Computed values

| formula | system | method | remark | result |
|---|---|---|---|---|
| amorphous Al2O3 with 7.2 OH per nm² | reaction O-H* + Mo(NMe2)4 → O-Mo(NMe2)3* + HNMe2 (Mo(NMe2)4 = tetrakis(dimethylamido)molybdenum) at a full inhibitor layer of bis(dimethylamino)dimethylsilane (bound by SiMe2(NMe2)2 + H* → SiC4H12N* + C2H7N; 1.8 per nm²), less one molecule per cell,, 1.11 nm² cell, gas at 10 Pa | transition-state theory on HSE06-D3(BJ)//r²SCAN+rVV10 | not checked against measurements; an unconfirmed saddle; its electronic state is in doubt; one patch of a glass that a learned potential made; the slab has a lower form; with estimated vibrations | log10 of the site-normalized net reaction rate in s⁻¹ at 150 °C, with competing channels neglected 3.1; log10 of the site-normalized net reaction rate in s⁻¹ at 250 °C, with competing channels neglected 1.3; log10 of the site-normalized net reaction rate in s⁻¹ at 350 °C, with competing channels neglected 0.2 |
| pristine Ru(0001) | reaction Ta(NMe2)5 → C10H29N5Ta* + H* (by C-H scission; Ta(NMe2)5 = pentakis(dimethylamido)tantalum) at a full inhibitor layer of aniline (bound by aniline → C6H6N* + ½ H2; 1.9 per nm²), 1.57 nm² cell, gas at 10 Pa | transition-state theory on optB88-vdW//r²SCAN+rVV10 | not checked against measurements; a product has no bond to the surface, and might desorb; assumes that the H is carried off; with estimated vibrations | log10 of the site-normalized net reaction rate in s⁻¹ at 150 °C, with competing channels neglected 0.1; log10 of the site-normalized net reaction rate in s⁻¹ at 250 °C, with competing channels neglected -1.1; log10 of the site-normalized net reaction rate in s⁻¹ at 350 °C, with competing channels neglected -1.9 |
| pristine Mo(110) | reaction SiH3(NiPr2) → C6H16NSi* + H* (by C-H scission; SiH3(NiPr2) = (diisopropylamino)silane), 1.12 nm² cell, gas at 10 Pa | transition-state theory on r²SCAN+rVV10 | this method missed its lab check on sticking probabilities; assumes that the H is carried off; with estimated vibrations | log10 of the site-normalized net reaction rate in s⁻¹ at 150 °C, with competing channels neglected 4.2; log10 of the site-normalized net reaction rate in s⁻¹ at 250 °C, with competing channels neglected 4.3; log10 of the site-normalized net reaction rate in s⁻¹ at 350 °C, with competing channels neglected 4.3; log10 of the site-normalized net reaction rate in s⁻¹ at 450 °C, with competing channels neglected 4.2 |
| bare TiN(100) | reaction [C4H9S]* + RuCp2 → C5H5* + [C4H9S]Ru(C5H5) (RuCp2 = bis(cyclopentadienyl)ruthenium) at a full inhibitor layer of butanethiol (bound by BuSH → C4H9S* + ½ H2; 5.6 per nm²), 1.78 nm² cell, gas at 10 Pa | transition-state theory on optB88-vdW//r²SCAN+rVV10 | not checked against measurements; from a constrained structure, not a true saddle; the final products' energy is unknown; the reference layer relaxed to a lower form; with estimated vibrations | log10 of the site-normalized net reaction rate in s⁻¹ at 150 °C, with competing channels neglected -77.5; log10 of the site-normalized net reaction rate in s⁻¹ at 250 °C, with competing channels neglected -62.6; log10 of the site-normalized net reaction rate in s⁻¹ at 350 °C, with competing channels neglected -52.5 |
| non-crystalline SiO₂ with 4.1 surface OH groups per square nanometer | reaction O-H* + Ru(cymene)(chd) → O-Ru(chd)(cymene·H)* (Ru(cymene)(chd) = (1,3-cyclohexadiene)(p-cymene)ruthenium) at a full inhibitor layer of bis(dimethylamino)dimethylsilane (bound by SiMe2(NMe2)2 + H* → SiC4H12N* + C2H7N; 2.1 per nm²), less one molecule per cell,, 1.45 nm² cell, gas at 10 Pa | transition-state theory on optB88-vdW//r²SCAN+rVV10 | not checked against measurements; one patch of a glass that a learned potential made; the product can fall back, so it assumes a further step that takes 1 s; the reference layer relaxed to a lower form; the slab has a lower form; with estimated vibrations | log10 of the site-normalized net reaction rate in s⁻¹ at 150 °C, with competing channels neglected -15.5; log10 of the site-normalized net reaction rate in s⁻¹ at 250 °C, with competing channels neglected -15.6; log10 of the site-normalized net reaction rate in s⁻¹ at 350 °C, with competing channels neglected -15.7 |
| non-crystalline Ta₂O₅ with 4.7 surface OH groups per square nanometer | reaction pyridine → C5H5N(H)* (in which the surface's O-H bond parts, with what it took from the surface in brackets), 1.27 nm² cell, gas at 10 Pa | transition-state theory on rev-vdW-DF2//r²SCAN+rVV10 | this method missed its lab check on sticking probabilities; from a constrained structure, not a true saddle; one patch of a glass that a learned potential made; the product can fall back, so it assumes a further step that takes 1 s; the product isn't quite the equation's; the slab has a lower form; with estimated vibrations | log10 of the site-normalized net reaction rate in s⁻¹ at 150 °C, with competing channels neglected -2.3; log10 of the site-normalized net reaction rate in s⁻¹ at 250 °C, with competing channels neglected -3.2; log10 of the site-normalized net reaction rate in s⁻¹ at 350 °C, with competing channels neglected -4.8; log10 of the site-normalized net reaction rate in s⁻¹ at 450 °C, with competing channels neglected -6.0 |
| pristine W(110) | reaction [C5H7O2]* + Zr(NMe2)4 → NMe2* + [C5H7O2]Zr(NMe2)3* (Zr(NMe2)4 = tetrakis(dimethylamido)zirconium) at a full inhibitor layer of acetylacetone (enol) (bound by Hacac → C5H7O2* + ½ H2; 2.7 per nm²), 1.48 nm² cell, gas at 10 Pa | transition-state theory on optB88-vdW//r²SCAN+rVV10 | not checked against measurements; a higher saddle may lie on the way; the product can fall back, so it assumes a further step that takes 1 s; with estimated vibrations | log10 of the site-normalized net reaction rate in s⁻¹ at 150 °C, with competing channels neglected -30.9; log10 of the site-normalized net reaction rate in s⁻¹ at 250 °C, with competing channels neglected -26.4; log10 of the site-normalized net reaction rate in s⁻¹ at 350 °C, with competing channels neglected -23.6 |
| amorphous Si₃N₄ with 4.3 NH₂ and 4.3 NH per 100 Å² of surface | reaction N-H* + MoO2(acac)2 → N-MoO2(acac)* + Hacac (MoO2(acac)2 = bis(acetylacetonato)dioxomolybdenum), 2.33 nm² cell, gas at 10 Pa | transition-state theory on rev-vdW-DF2//r²SCAN+rVV10 | this method missed its lab check on sticking probabilities; a lower path may exist; its edge-sharing tetrahedra may be unusually reactive; one patch of a glass that a learned potential made; the slab has a lower form | log10 of the site-normalized net reaction rate in s⁻¹ at 150 °C, with competing channels neglected 1.2; log10 of the site-normalized net reaction rate in s⁻¹ at 250 °C, with competing channels neglected 0.4; log10 of the site-normalized net reaction rate in s⁻¹ at 350 °C, with competing channels neglected -0.2; log10 of the site-normalized net reaction rate in s⁻¹ at 450 °C, with competing channels neglected -0.5 |
| OH-covered Cu₂O(100) (5.6 bridging OH per nm²), a model for native Cu oxide | reaction OH* + BuPO3H2 → O2P(OH)Bu* + H2O (BuPO3H2 = butylphosphonic acid), 1.43 nm² cell, gas at 10 Pa | transition-state theory on rev-vdW-DF2//r²SCAN+rVV10 | this method missed its lab check on sticking probabilities | log10 of the site-normalized net reaction rate in s⁻¹ at 150 °C, with competing channels neglected 4.3; log10 of the site-normalized net reaction rate in s⁻¹ at 250 °C, with competing channels neglected 4.2; log10 of the site-normalized net reaction rate in s⁻¹ at 350 °C, with competing channels neglected 3.7; log10 of the site-normalized net reaction rate in s⁻¹ at 450 °C, with competing channels neglected 2.9 |
| amorphous TiO2 with 4.1 OH per nm² | reaction O-H* + MoCl5 → O-MoCl4* + HCl at a full inhibitor layer of butylphosphonic acid (bound by BuPO3H2 + OH* → PC4H10O3* + H2O; 3.4 per nm²), less one molecule per cell,, 1.46 nm² cell, gas at 10 Pa | transition-state theory on HSE06-D3(BJ)//r²SCAN+rVV10 | not checked against measurements; from a constrained structure, not a true saddle; one patch of a glass that a learned potential made; the reference layer relaxed to a lower form; with estimated vibrations | log10 of the site-normalized net reaction rate in s⁻¹ at 250 °C, with competing channels neglected -7.1; log10 of the site-normalized net reaction rate in s⁻¹ at 400 °C, with competing channels neglected -5.9; log10 of the site-normalized net reaction rate in s⁻¹ at 550 °C, with competing channels neglected -5.1 |
| pristine Cu(111) | reaction [C6H5N]H* + SiH3(NiPr2) → [C6H5N]SiH3* + HNiPr2 (SiH3(NiPr2) = (diisopropylamino)silane) at a full inhibitor layer of aniline (bound by aniline → C6H6N* + ½ H2; 5.4 per nm²), 1.48 nm² cell, gas at 10 Pa | transition-state theory on rev-vdW-DF2//r²SCAN+rVV10 | not checked against measurements; from a constrained structure, not a true saddle; the final products' energy is unknown; with estimated vibrations | log10 of the site-normalized net reaction rate in s⁻¹ at 150 °C, with competing channels neglected -73.6; log10 of the site-normalized net reaction rate in s⁻¹ at 250 °C, with competing channels neglected -59.8; log10 of the site-normalized net reaction rate in s⁻¹ at 350 °C, with competing channels neglected -50.4 |
| non-crystalline HfO₂ with 6.7 surface OH groups per square nanometer | reaction C3H7Cl2Si* + H2O → C3H8Cl2OSi + H* at a full inhibitor layer of trichloro(propyl)silane (bound by Si(nPr)Cl3 + H* → SiC3H7Cl2* + HCl; 2.5 per nm²), 1.19 nm² cell, gas at 10 Pa | transition-state theory on ωB97M-V//r²SCAN+rVV10 | r2SCAN+rVV10 missed its lab check on layers' densities and losses; a higher saddle may lie on the way; a lower path may exist; one patch of a glass that a learned potential made; other bonds change too; the loss may only thin the layer; with estimated vibrations | log10 of the site-normalized net reaction rate in s⁻¹ at 150 °C, with competing channels neglected -10.8; log10 of the site-normalized net reaction rate in s⁻¹ at 250 °C, with competing channels neglected -8.7; log10 of the site-normalized net reaction rate in s⁻¹ at 350 °C, with competing channels neglected -7.3; log10 of the site-normalized net reaction rate in s⁻¹ at 450 °C, with competing channels neglected -6.2 |
| amorphous MoO3 with 4.1 OH per nm² (a model of molybdenum's native oxide) | reaction O-H* + Hf(NEtMe)4 → O-Hf(NEtMe)3* + HNEtMe (Hf(NEtMe)4 = tetrakis(ethylmethylamido)hafnium), 1.46 nm² cell, gas at 10 Pa | transition-state theory on optB88-vdW//r²SCAN+rVV10 | r2SCAN+rVV10 missed its lab check on sticking probabilities; an electron probably moves on adsorption; an upper limit; no saddle was found; one patch of a glass that a learned potential made | log10 of the site-normalized net reaction rate in s⁻¹ at 150 °C, with competing channels neglected 4.1; log10 of the site-normalized net reaction rate in s⁻¹ at 250 °C, with competing channels neglected 4.1; log10 of the site-normalized net reaction rate in s⁻¹ at 350 °C, with competing channels neglected 4.0; log10 of the site-normalized net reaction rate in s⁻¹ at 450 °C, with competing channels neglected 4.0 |
| bare Co(0001) | reaction Hf(NMe2)4 → C8H23HfN4* + H* (by C-H scission; Hf(NMe2)4 = tetrakis(dimethylamido)hafnium) at a full inhibitor layer of ethanol (bound by EtOH → C2H5O* + ½ H2; 5.4 per nm²), less one molecule per cell,, 1.47 nm² cell, gas at 10 Pa | transition-state theory on optB88-vdW//r²SCAN+rVV10 | not checked against measurements; assumes that the H is carried off; the reference layer relaxed to a lower form; with estimated vibrations | log10 of the site-normalized net reaction rate in s⁻¹ at 150 °C, with competing channels neglected -12.3; log10 of the site-normalized net reaction rate in s⁻¹ at 250 °C, with competing channels neglected -11.0; log10 of the site-normalized net reaction rate in s⁻¹ at 350 °C, with competing channels neglected -10.1 |
| m-ZrO₂(1̄11) hydroxylated with 4.5 bridging OH nm⁻² | reaction O-H* + MoCl5 → O-MoCl4* + HCl, 1.33 nm² cell, gas at 10 Pa | transition-state theory on rev-vdW-DF2//r²SCAN+rVV10 | this method missed its lab check on sticking probabilities; a lower path may exist; includes a rearrangement of the surface; with estimated vibrations | log10 of the site-normalized net reaction rate in s⁻¹ at 150 °C, with competing channels neglected 0.2; log10 of the site-normalized net reaction rate in s⁻¹ at 250 °C, with competing channels neglected 2.6; log10 of the site-normalized net reaction rate in s⁻¹ at 350 °C, with competing channels neglected 3.9; log10 of the site-normalized net reaction rate in s⁻¹ at 450 °C, with competing channels neglected 4.1 |
| Si(100)-(2×1), with one H on each dimer atom | reaction Si-H* + Ru(tmm)(CO)3 → Si-Ru(CO)3(tmm·H)* (Ru(tmm)(CO)3 = tricarbonyl(trimethylenemethane)ruthenium) at a full inhibitor layer of butylphosphonic acid (bound by BuPO3H2 + H* → PC4H10O3* + H2; 5.1 per nm²), 1.18 nm² cell, gas at 10 Pa | transition-state theory on HSE06-D3(BJ)//r²SCAN+rVV10 | not checked against measurements; a surface atom is drawn up, over an unknown barrier; from a constrained structure, not a true saddle; its electronic state is in doubt; other bonds change too; the final products' energy is unknown; with estimated vibrations | log10 of the site-normalized net reaction rate in s⁻¹ at 150 °C, with competing channels neglected -71.6; log10 of the site-normalized net reaction rate in s⁻¹ at 250 °C, with competing channels neglected -57.8; log10 of the site-normalized net reaction rate in s⁻¹ at 350 °C, with competing channels neglected -48.4 |
| clean (001) surface of C54-TiSi₂ | reaction Mo(C6H6)2 → C12H11Mo* + H* (by C-H scission), 1.57 nm² cell, gas at 10 Pa | transition-state theory on optB88-vdW//r²SCAN+rVV10 | r2SCAN+rVV10 missed its lab check on sticking probabilities; a lower, reacted state exists; a structure isn't fully relaxed; the saddle may be that of another motion; the slab has a lower form | log10 of the site-normalized net reaction rate in s⁻¹ at 150 °C, with competing channels neglected -5.3; log10 of the site-normalized net reaction rate in s⁻¹ at 250 °C, with competing channels neglected -4.2; log10 of the site-normalized net reaction rate in s⁻¹ at 350 °C, with competing channels neglected -3.4; log10 of the site-normalized net reaction rate in s⁻¹ at 450 °C, with competing channels neglected -2.8 |